We ran transition-state theory on r2SCAN+rVV10 (no better than guessing on published processes) on the initial uptake of bis(cyclopentadienyl)dihydridomolybdenum with no inhibitor on TiN(111) with a monolayer of O occupying the next N sites and an H:O ratio of 1:3 in that layer, versus amorphous SiO$_2$ with 4.1 OH per nm² (precursor at 10 Pa) (remark: this method missed its lab check on sticking probabilities; first steps on ideal surfaces, not a film's selectivity; one patch of a glass that a learned potential made; the slab has a lower form; this approach missed its lab check on selectivity; uptake on SiO2 may be too high; uptake on oxidised TiN is rough) and found that its log₁₀ of the uptake selectivity ratio, oxidized TiN over SiO$_2$, at 350 °C is -1.3.